Simulation summary

* α-cristobalite SiO2(101) with 4.9 single silanols per nm², C atom (in C4H12NO3Si; bonded to 3 H and O) of the adsorbed product of the step O-SiMe2(NMe2)* + O3 → O-SiMe(NMe2)(OOOMe)* (earlier: SiMe2(NMe2)2 binds at O-H and loses NMe2 as HNMe2), coverage 0.61 per nm²: r2SCAN ΔSCF on r2SCAN+rVV10 geometries (remark: its lab check passed, but had no case like this; the product may have lower forms) C 1s binding energy (referenced to the vacuum level of the adsorbate-free surface, calibrated to one measured line) 291.59 eV
* clean (110) surface of molybdenum, C atom (bonded to 2 H, N and C, and to Mo of the surface) of intact adsorbed Hf(NEt2)4, surface coverage 0.65 nm⁻²: r2SCAN ΔSCF on r2SCAN+rVV10 geometries (remark: its lab check passed, but had no case like this) binding energy of the C 1s photoemission line (zero at the Fermi level, calibrated using one measured line) 285.53 eV
* hydroxylated β-Ga2O3(010) surface with 5.8 terminal and 5.8 bridging OH groups per nm², C atom (in C2H6GaO3; bonded to 3 H and O) of the adsorbed product of the step O-GaMe2* + O3 → O-GaMe(OOOMe)* (earlier: GaMe3 binds at O-H and loses Me as CH4), surface coverage 0.73 nm⁻²: r2SCAN ΔSCF on r2SCAN+rVV10 geometries (remark: its lab check passed, but had no case like this; the product may have lower forms) C 1s binding energy (referenced to the vacuum level of the adsorbate-free surface, calibrated to one measured line) 291.14 eV
* amorphous Si3N4 surface bearing 4.3 F nm⁻² and 4.3 NH nm⁻², C atom (bonded to H, N and C; one of 2 alike) of intact adsorbed pyridine, surface coverage 0.86 nm⁻²: PBEsol ΔSCF on r2SCAN+rVV10 geometries (remark: its lab check passed, but had no case like this; one small patch, and a learned potential made the glass; the surface is metastable, as it has a lower form; less sure, as electrons probably drifted into a level that the hole pulls down) C 1s binding energy (referenced to the vacuum level of the adsorbate-free surface, calibrated to one measured line) 291.76 eV